Computed values

1. Y$_{3}$Sc$_{4}$N$_{7}$ (R$\bar{3}$m), R$\bar{3}$m ordering, 43% unlike pairs: MACE-MPA-0+D3(BJ) (machine-learned potential) (remark: without LO-TO splitting) highest zone-center phonon frequency 626 cm⁻¹